Computed values

Compound  Space group  Case  Functional  Result
orthorhombic Si5C3  #38  under an applied pressure of 8 GPa  PBEsol+D3(BJ)  density of states within about 0.2 eV of the Fermi energy 0.276 states/eV per atom
trigonal NbMoS3Se  #156  +0.75% uniaxial deformation along [11-20]  rVV10  density of states within about 0.2 eV of the Fermi energy 0.528 states/eV per atom; elastic strain energy 0.532 meV per atom; stress along the uniaxial loading direction (positive for tension) 1.102 GPa
rhombohedral InGa4AsBi4  #160  keeping the InGa4AsSb4 lattice  r2SCAN+D3(BJ)  density of states within about 0.2 eV of the Fermi energy 0.084 states/eV per atom
Zr2PdZn3In2  P-4m2  -  DFT-r2SCAN  density of states within about 0.2 eV of the Fermi energy 0.418 states/eV per atom
CaPtN  P42/mmc  -  r2SCAN+rVV10  density of states within about 0.2 eV of the Fermi energy 0.301 states/eV per atom; direction-averaged Drude plasma frequency 4.959 eV; Drude plasma frequency for light polarized in the basal plane 6.032 eV; ωp ∥ c 1.000 eV; mean ρ0 × λ over crystal directions 14.95 10⁻¹⁶ Ω m²; in-plane ρλ product 10.14 10⁻¹⁶ Ω m²
orthorhombic copper germanium selenide  #44  +1% biaxial strain in (001), no Poisson relaxation  AM05  density of states within about 0.2 eV of the Fermi energy 0.159 states/eV per atom
cubic ScLiZnAl  #216  -  DFT-HSE06  density of states within about 0.2 eV of the Fermi energy 0.305 states/eV per atom; avg. Fermi velocity vF 7.321 10⁵ m/s; arithmetic mean of the Voigt and Reuss shear moduli 49.61 GPa; VRH Young's modulus 120.7 GPa; second-order elastic constant C11 113.4 GPa; second-order elastic constant C12 49.48 GPa
tetragonal tungsten hemiboride  #140  +1.5% biaxial strain in (110), no Poisson relaxation  DFT-PBEsol  density of states within about 0.2 eV of the Fermi energy 0.582 states/eV per atom; elastic strain energy 13.27 meV per atom; ⟨σ∥⟩ (tension positive) 11.27 GPa